{"compound": "Bi-II", "method": "DFT (PBEsol)", "electronic density of states near the Fermi level (within about 0.4 eV) [states/eV per atom]": 0.541}
{"compound": "ScFe3Mn3Sn6", "space_group": "P6mm", "method": "DFT (PBE)", "remark": "doubtful: the average over energy may be far from the value at the Fermi level itself, and can even change the other way", "electronic density of states near the Fermi level (within about 0.4 eV) [states/eV per atom]": 0.693}
{"compound": "TaW3S8", "space_group": "Pmm2", "system": "biaxial ε_∥ = -1%, (010) plane", "method": "r2SCAN+D3(BJ)", "electronic density of states near the Fermi level (within about 0.4 eV) [states/eV per atom]": 0.206, "total energy per atom referenced to zero strain [meV per atom]": 3.566, "mean in-plane normal stress in the tension-positive convention [GPa]": -3.088}
{"compound": "LaAl3C3", "space_group": "P63/mmc", "system": "at 3 gigapascals", "method": "DFT (PBEsol)", "electronic density of states near the Fermi level (within about 0.4 eV) [states/eV per atom]": 0.190}